DFT results

P-3m1 Pt2Al3(01-12) with one adsorbed H atom per cell, slab supercell with a 151 Å² surface area per side | DFT (r2SCAN) | mean length of the Al–H bonds joining the added atoms to the substrate: 1.79 Å